First-principles data

Crystal	Symmetry	Case	Functional	Result	measured
Ga3NP2	P3m1	-	SevenNet-0 (machine-learned potential)	mean atomic volume 18.1 Å³ per atom	-
NaCl-type CaSe	-	+1.2% biaxial strain in the (001) plane	PBEsol on HSE06 bands + SOC	one-third of the trace of the electron mobility tensor at room temperature 68.36 cm2/V·s; average electron mobility in the strained plane at room temperature 70.03 cm2/V·s; mobility of electrons along the normal to the strained plane at room temperature 65.02 cm2/V·s; hole mobility at room temperature averaged over x, y and z 40.12 cm2/V·s; average μ_h in the strain plane at room temperature 38.93 cm2/V·s; hole mobility perpendicular to the strained plane at room temperature 42.52 cm2/V·s	-
BAlP2	P-4m2	-	vdW-DF-C09	directional harmonic mean hole mass ⟨1/m_h*⟩⁻¹ 0.322 m₀	-
zinc-blende InP	F-43m	+1.5% biaxial strain in the (001) plane	LDA	theoretical energy band gap 0.26 eV	InP (F-43m): band gap 1.3 eV (p-type)